Calculated properties

Sc₂Ni₁₂As₇ [P6̄, #174]
functional: r2SCAN
minimum nickel–arsenic bond distance d_min: 2.25 Å
minimum scandium–arsenic bond distance d_min: 2.87 Å

Nb₂Co₃Ir₃ [Pm, #6]
functional: r2SCAN
minimum cobalt–iridium bond distance d_min: 2.57 Å
distance between nearest iridium atoms: 2.62 Å
minimum niobium–iridium bond distance d_min: 2.63 Å

Zr₂NbRu₅Si₂ [P4/mbm, #127]
functional: r2SCAN
minimum ruthenium–silicon bond distance d_min: 2.37 Å
minimum niobium–ruthenium bond distance d_min: 2.70 Å
minimum zirconium–silicon bond distance d_min: 2.77 Å

SrPd₅Au₇ [Imm2, #44]
functional: r2SCAN
minimum palladium–gold bond distance d_min: 2.70 Å
distance between nearest palladium atoms: 2.70 Å
minimum strontium–gold bond distance d_min: 3.13 Å

HfZr3Se6 [C2/m]
functional: r2SCAN
minimum hafnium–selenium bond distance d_min: 2.64 Å
minimum zirconium–selenium bond distance d_min: 2.66 Å

Ca2RhTiO6 [P21/c]
functional: r2SCAN
minimum titanium–oxygen bond distance d_min: 1.94 Å
minimum rhodium–oxygen bond distance d_min: 1.98 Å
minimum calcium–oxygen bond distance d_min: 2.33 Å

Nb₂VSe₆ [P1̄, #2]
functional: r2SCAN+rVV10
minimum niobium–selenium bond distance d_min: 2.45 Å
minimum vanadium–selenium bond distance d_min: 2.56 Å

La₄BiAs₂P [P2/m, #10]
functional: r2SCAN+rVV10
minimum lanthanum–arsenic bond distance d_min: 3.05 Å
minimum lanthanum–phosphorus bond distance d_min: 3.11 Å
minimum lanthanum–bismuth bond distance d_min: 3.20 Å

ZnPtPuO₆ [P3̄1c, #163]
functional: r2SCAN
minimum platinum–oxygen bond distance d_min: 2.01 Å
minimum plutonium–oxygen bond distance d_min: 2.08 Å
minimum zinc–oxygen bond distance d_min: 2.12 Å

TlIn₄I₅ [R3̄m, #166]
functional: r2SCAN+rVV10
minimum indium–iodine bond distance d_min: 3.44 Å
minimum thallium–iodine bond distance d_min: 3.47 Å

La₂ZnP [Cmcm, #63]
functional: r2SCAN+rVV10
distance between nearest zinc atoms: 2.67 Å
minimum lanthanum–phosphorus bond distance d_min: 2.92 Å

Sr11Ga4Sn3 [Fm-3m]
functional: r2SCAN
distance between nearest gallium atoms: 2.71 Å
minimum strontium–gallium bond distance d_min: 3.38 Å
minimum strontium–tin bond distance d_min: 3.51 Å
distance between nearest strontium atoms: 3.90 Å